Calculated properties

At the HSE06 ΔSCF on r²SCAN+rVV10 geometries level, a Zn atom (in HOZn; bonded to O, and to 2 O of the surface) of the adsorbed product of the step O-ZnMe* + H2O → O-Zn(OH)* + CH4 (earlier: ZnMe2 binds at O-H and loses Me as CH4) on hydroxylated wurtzite ZnO(0001), with 5.6 bridging OH per nm² (coverage 0.92 per nm²) (remark: its lab check passed, but had no case like this; the slab has an unscreened polarization field; the slab's own field lowers the top's lines by roughly 0.2 eV against the substrate's; the product may have lower forms) shows a Zn 2p3/2 BE shift from the substrate signal of 1.22 eV.